Computed values

- α-cristobalite SiO2(101) with 4.9 single silanols per nm², band of the Si-O stretch of O bonded to Hf and Si (mixed with the Hf-O stretch of O bonded to Hf and Si; one mode per cell) at the reacting site before the step O-HfBr3* + H2S → O-HfBr2(SH)* + HBr (earlier: HfBr4 binds at O-H and loses Br as HBr), 1.6 nm² cell: DFT-PBEsol (remark: such values missed their lab check in r2SCAN+rVV10) harmonic wavenumber 1003 cm-1
- bare β-Si3N4(10-10), C atom (in CH3; bonded to 3 H, and to Si of the surface; one of 2 alike) of reacted AlMe3 (split into CH3Al (on N) and 2 × CH3 (on Si)), coverage 0.76 per nm²: r²SCAN on r²SCAN+rVV10 geometries (remark: other products may be lower) Bader charge of C (ground state) -0.81 e, Bader charge of C (with the core hole, counting its charge) -1.43 e, adsorbate's gain of Bader electrons with the core hole (which overstates the charge transfer) 0.21, range of the initial-state C 1s shifts over the like atoms (highest less lowest) 0.12 eV
- Ge (germanium), nearest-neighbor S(Ge)–B(Ge) pair, at the measured lattice, charge 0, spin 1/2, about Cs symmetry, nucleus: B with 1 S at 2.01 Å and 3 Ge at 2.13 to 2.18 Å, part of the defect, 4.16 Å from the atom with the most spin: DFT-HSE06 (remark: in a test radical the isotropic part was over 25% off the all-electron value) principal ¹¹B hyperfine value (smallest in size) 0.85 MHz, principal ¹¹B hyperfine value (middle in size) -2.14 MHz, principal ¹¹B hyperfine value (largest in size) -2.32 MHz, core-polarization part of the isotropic ¹¹B hyperfine coupling -0.79 MHz
- gaseous MnCp(CO)(PF3), name: carbonyl(cyclopentadienyl)(trifluorophosphine)manganese: ωB97M-V without VV10//ωB97X-D3(BJ) (remark: a ground state's spin is unsure) dipole moment 2.10 D
- C2H4 adsorbed on bare wurtzite ZnO(10-10), coverage 0.75 per nm², intact: HSE06-D3//r²SCAN+rVV10 adsorption energy (negative if bound) -0.76 eV
- AbA–BcB stacking of bilayer WSSe with its Se-W-S sheets in Se-to-Se contact, out-of-plane pressure of 2 GPa, stacking labeled bottom to top, anions in uppercase: HSE06 on r²SCAN+rVV10 geometries (remark: not checked against measurements) valence band maximum relative to the vacuum above (at Γ) -5.979 eV, share of the valence band maximum on layer 1 from the bottom 45 %, share of the valence band maximum on layer 2 from the bottom 55 %, conduction band minimum relative to the vacuum above (at K) -4.081 eV, share of the conduction band minimum on layer 1 from the bottom 100 %, share of the conduction band minimum on layer 2 from the bottom 0.00 %
- anatase TiO2 with 4 P for Ti and 1 Ti vacancy in 12 formula units, lowest arrangement found, stress-free, space group P1, the ideal anatase cell's axes a ≤ b: r²SCAN+rVV10 (remark: not checked against measurements; the anatase cell is partly reconstructed; includes local shifts around the defects) mean polar displacement of Ti along a 0.010 Å, mean polar displacement of Ti along b 0.075 Å, mean polar displacement of Ti along c 0.021 Å, ionic polarization from formal charges 14.9 μC/cm²
- ordered Hf0.5Zr0.5O2 (Pc, no. 7), nearest-neighbor Y(Hf)–W(Hf) pair, polar orthorhombic phase, Hf and Zr in alternate (001) planes, charge 0, spin 1/2, about C1 symmetry, nucleus: Y with 7 O at 2.15 to 2.36 Å, part of the defect, 3.8 Å from the atom with the most spin: DFT-HSE06 (remark: hardly checked against measurements for such a metal; the isotropic part lacks core polarization) isotropic ⁸⁹Y hyperfine coupling a 0.00 MHz, axial ⁸⁹Y hyperfine coupling b (A∥ = a + 2b) -0.06 MHz
- C adatom over second-layer C, dangling bond backed by three Si, near the nitrogen-treated SiO2 interface on polar 4H-SiC, 0.5 Å into the amorphous SiO2 from interface 1, the Si face, (0001), of 4H-SiC against nitrided SiO2, total charge +1, reaction: C-H → bare C + H in a nearby bond: DFT-r2SCAN (remark: one path at one site in one model; the bonds that change differ from those named; an end point may not be fully relaxed; the path dips below its end; the same calculation in HSE06 missed its lab check) reaction energy (final less initial state) 2.09 eV
- ZrO2(-111) (monoclinic, clean surface), Br atom (bonded to 2 Zr of the surface) of reacted SiBr4 (split into Br3Si (on O and Zr) and Br (on Zr)), coverage = 0.75/nm2: r²SCAN ΔSCF on r²SCAN+rVV10 geometries (remark: its lab check passed, but had no case like this; other products may be lower) core-level Br 3d5/2 binding energy (from the vacuum level of the adsorbate-free surface, calibrated to one measured line) 73.40 eV
- gas-phase reaction Ru(CO)4(pyridine) + e⁻ → Ru(CO)4⁻ + pyridine⁺ + e⁻, py: pyridine: B2GP-PLYP-D3(BJ)//ωB97X-D3(BJ) (remark: not checked against measurements) thermochemical threshold energy at 0 K 8.34 eV
- bare monoclinic HfO2(001), C atom (in C6H15O3Si; bonded to 2 H, O and C; C-O 1.45 Å, C-C 1.51 Å; one of 2 alike) of reacted Si(OEt)4 (split into C6H15O3Si (on Hf and O) and C2H5O (on Hf)), coverage 0.95 per nm²: HSE06 ΔSCF on r²SCAN+rVV10 geometries (remark: not checked against measurements; the surface is metastable, as it has a lower form; other products may be lower) core-level C 1s binding-energy shift (relative to C bonded to 2 H, O and C in gaseous Si(OEt)4) 0.70 eV
- amorphous gallium zinc oxide with an atomic Ga:Zn ratio of 2:1, O atom (neighbours Ga at 1.81 Å (which has 4 O), Zn at 1.91 Å (4 O), Zn at 1.94 Å (4 O)), no defects, quench #1, broadening = 1 eV, energy calibrated to expt. ZnO peak: r²SCAN with a full core hole (remark: not checked against measurements; a learned potential made the glass) peak cross-section of the O K-edge absorption (1st of 3 peaks) 1.05 Mb, peak cross-section of the O K-edge absorption (2nd of 3 peaks) 0.92 Mb, peak cross-section of the O K-edge absorption (3rd of 3 peaks) 0.40 Mb
- rutile tin dioxide, point defect Ni(Sn), most stable configuration of each charge state: DFT-r2SCAN (remark: not checked against measurements) relaxation volume (charge 0) -10.2 Å³, slope of the formation energy with tensile biaxial strain in the (001) plane (charge 0) 138 meV/%, slope of the formation energy with tensile strain under uniaxial stress along [100] (charge 0) 28 meV/%
- diamond (carbon), nearest-neighbor S(C)–N(C) pair, charge 0, spin 1/2, about Cs symmetry, nucleus: S with 3 C at 1.67 to 1.77 Å, part of the defect and with the most spin: r²SCAN on HSE06 geometries (remark: this charge is never the stable one) quadrupole coupling eQVzz/h of ³³S 33.4 MHz, net spin on the atom (in its Voronoi cell) 0.249 electrons
- bare hexagonal La2O3(0001) after exchange of 1.7 O/nm², each for 2 Cl, reaction O(surface) + Cl2(g) → 2 Cl(surface) + 1/2 O2(g), lateral cell area of 1.20 nm²: HSE06//r²SCAN+rVV10 (remark: not checked against measurements) mean reaction energy (from zero up to this coverage) -1.87 eV
- short-circuited Fe/PbTiO3/Fe heterostructure (tetragonal P4mm film, all layers (001)-oriented), 17 cation planes thick, ending in PbO, bcc Fe strained to fit the film, abrupt single-domain model, at the interface that the polarization points toward: r²SCAN+rVV10 (remark: not checked against measurements) areal density of contacts from the film's O to the electrode's Fe 6.6 per nm², shortest length of contacts from the film's O to the electrode's Fe 2.21 Å, mean length of contacts from the film's O to the electrode's Fe 2.21 Å, areal density of contacts from the film's Pb to the electrode's Fe 6.6 per nm², shortest length of contacts from the film's Pb to the electrode's Fe 2.56 Å, mean length of contacts from the film's Pb to the electrode's Fe 2.56 Å
- CHOH on EtCp-precovered Ru(10-15) (1.8 EtCp/nm²), simulation cell of 1.69 nm² in the surface plane: rev-vdW-DF2 shortest bond from adsorbate C to surface Ru 2.04 Å, C-H bond length within the adsorbate 1.11 Å, C-O bond length within the adsorbate 1.39 Å, O-H bond length within the adsorbate 0.99 Å
- single Cr adatom at a densely packed step edge of Ag(100): transition-state theory on RPBE with r²SCAN+rVV10's prefactor (remark: the same calculation in r2SCAN+rVV10 missed its lab check on barriers) rate per path of hopping along the step's foot (25 °C) 9e+07 s⁻¹, rate per path of hopping along the step's foot (100 °C) 7.4e+08 s⁻¹, rate per path of hopping along the step's foot (250 °C) 8.2e+09 s⁻¹, rate per path of hopping along the step's foot (400 °C) 3.1e+10 s⁻¹
- a single W adatom on monolayer 1T-HfSe2: DFT-PBEsol (remark: the same calculation in r2SCAN+rVV10 missed its lab check on metal adatoms) adsorption energy from the free atom (negative if bound) -5.360 eV
- zinc-blende ZnS (F-43m), Re on Zn's site: r²SCAN with HSE06 band edges zero phonon line (hole capture at charge 0) 2.32 eV, relaxation energy (hole capture at charge 0) 0.36 eV, mean phonon energy (hole capture at charge 0) 31 meV, lower bound on the Huang Rhys factor (hole capture at charge 0) 11.8, classical barrier to nonradiative capture (hole capture at charge 0) 2.65 eV, emission width at 300 K (hole capture at charge 0) 0.34 eV
- W (tungsten) (Im-3m, no. 229), ordered alloy with Ga on 1 of 16 W sites, W15Ga (Pm-3m), neutral cell, [100] uniaxial tension with lateral and shear stresses relaxed: RPBE true tensile stress (at 15% tensile strain) 21.8 GPa, true tensile stress (at 17.5% tensile strain) 20.3 GPa
- Ti diffusion along the coincidence interface of Mo(110) with Si-terminated 3C-SiC(111), 6:5 heterointerface supercell, azimuthal angle 19.5°, misfit strain of 2.3% and 0.2% accommodated in SiC: DFT-r2SCAN (remark: this method missed its lab check; an idealized interface) segregation energy from its most stable site in bulk Mo (negative if bound) -0.19 eV
- ordered Mg0.125Zn0.875Se (F-43m, no. 216), point defect Cu(Mg), atomically ordered alloy: DFT-r2SCAN unpaired electrons (charge 0) 1, unpaired electrons (charge -1) 0.0
- CoSi2 (cobalt disilicide) (Fm-3m, no. 225), interstitial Os (Os(i)) diffusion: DFT-r2SCAN Bader charge of Os (in the lowest state) -1.36 e, magnetic moment of Os (in the lowest state) 0 μB, relaxation volume (in the lowest state) 9.9 Å³, shortest Os-Si distance (in the lowest state) 2.45 Å, shortest Os-Co distance (in the lowest state) 2.64 Å
- bulk Ni (Fm-3m), etch reaction Ni(s) + 2 HCl(g) + PMe3(g) → NiCl2(PMe3)(g) + H2(g): RPBE//r²SCAN+rVV10 (remark: only r2SCAN+rVV10 has a lab check's verdict; a structure isn't fully relaxed; another spin state is close in energy) overall reaction energy per atom removed -0.45 eV
- amorphous gallium zinc oxide with an atomic Ga:Zn ratio of 1:1, O atom (bonded to 2 Ga and 2 Zn at 1.85 to 2.32 Å), defect-free, melt-quenched sample 8: r²SCAN with semicore states (remark: such values missed their lab check; a learned potential made the glass) quadrupole coupling C_Q of ¹⁷O 4.67 MHz
- the reaction AlH3(N(CH3)3)* → AlH2(N(CH3)3)* + H* on Al-terminated Al3Ta(110) precovered with 17.9 Ta per nm², 1.4 nm² cell: harmonic transition-state theory on r²SCAN+rVV10//rev-vdW-DF2 (remark: the same calculation in rev-vdW-DF2 missed its lab check on clean surfaces' barriers; a bond is so stretched that an adsorbate may be little more than its pieces; an adsorbed state may be short-lived; it may split as it lands; no saddle, as the path falls straight to the products; may be too fast, as any rise to the separated fragments isn't counted) log10 of the forward rate constant in s⁻¹ (200 °C) 12.6, log10 of the forward rate constant in s⁻¹ (300 °C) 12.6, log10 of the forward rate constant in s⁻¹ (400 °C) 12.7
- amorphous InGaZnO4 capped with amorphous Al2O3, O atom (bonded to 3 Al at 1.76 to 1.86 Å; 3.8 Å from the defect's centre; 4.6 Å into the amorphous Al2O3 from the interface) at an O vacancy with added 2 F (charge 0; 2.3 Å into the amorphous Al2O3 from the interface) in a stack: PBEsol ΔSCF on HSE06 geometries (remark: atoms' shifts narrowly missed their lab check; one small model of the interface) core-level O 1s binding-energy shift (relative to the same atom without the defect) -0.31 eV, initial-state part of the O 1s shift (relative to the same atom without the defect) -0.50 eV, final-state (screening) part of the O 1s shift (relative to the same atom without the defect) 0.19 eV
- interstitial hydrogen in amorphous InGaZnO4 quenched at 3 K/ps, 168-atom model no. 6: DD-PBE0 + transition-state theory with r²SCAN prefactors (remark: a learned potential made the glass; the activation energy is too high, to judge by measurements) log10 of the defect's diffusivity in cm²/s (charge +1, at 100 °C) -19.5, log10 of the defect's diffusivity in cm²/s (charge +1, at 200 °C) -15.7, log10 of the defect's diffusivity in cm²/s (charge +1, at 300 °C) -13.2, log10 of the defect's diffusivity in cm²/s (charge +1, at 400 °C) -11.5
- ZrSiO4 (zirconium silicate) (I4_1/amd, no. 141), point defect V(O), net magnetization 0 μB (q = +2), 1 μB (q = +1): HISS (remark: one charge is never the lowest (negative U); this method missed its lab check) transition level above valence band (+2/+1) 4.41 eV, transition level below conduction band (+2/+1) 3.01 eV
- gas-phase formation of Si(CH2CH3)(OCH3)3 and Zn(C2H5)(CH3O) from Si(OCH3)4 and Zn(C2H5)2 via ligand exchange: ωB97X-D3(BJ) Si-O distance (reacting bond in the first reactant) 1.63 Å, Si-O Mayer bond order (reacting bond in the first reactant) 1.21, Hirshfeld charge on the Si in the first reactant 0.55 e, Zn-C distance (reacting bond in the second reactant) 1.96 Å, Zn-C Mayer bond order (reacting bond in the second reactant) 0.97, Hirshfeld charge on the Zn in the second reactant 0.48 e